DFT results

r²SCAN run on SZO (SrZrO3) (space group Pnma, No. 62), (110)-oriented surface finished: surface energy = 1.26 J/m2
r²SCAN run on RuNiW2 (space group Pmmn, No. 59), (010)-oriented surface, no spin finished: surface energy = 2.80 J/m2
r²SCAN run on Y2ON (space group R-3m), (10-17) surface finished: surface energy = 1.26 J/m2
r²SCAN run on ZrTl2TeO6 (space group R3, No. 146), (0001)-oriented surface finished: surface energy = 0.04 J/m2
r²SCAN run on YCu3Au2 (space group R3m), (11-20) surface finished: surface energy = 1.48 J/m2
r2SCAN+rVV10 run on Ga3Mo3Ge2As (space group C2, No. 5), (110)-oriented surface finished: surface energy = 1.94 J/m2
r²SCAN run on Hf3Au4Sn4 (space group Cm), (20-1) surface (remark: may be polar) finished: surface energy = 1.21 J/m2
r²SCAN run on Ti3V5Co8Cu3Si8 (space group Pmm2), (121) surface, no spin (remark: may be polar) finished: surface energy = 2.48 J/m2
r²SCAN run on MgPd4 (space group Cmmm), (010) surface finished: surface energy = 1.60 J/m2
r²SCAN run on ordered W2Ge0.5Si2.5 (space group Pmma, No. 51), (001)-oriented surface finished: surface energy = 1.85 J/m2
r²SCAN run on AgKF2 (space group P63/mmc, No. 194), (10-10)-oriented surface finished: surface energy = 0.24 J/m2
r²SCAN run on Cu2SiO3 (space group Immm, No. 71), (100)-oriented surface finished: surface energy = 0.28 J/m2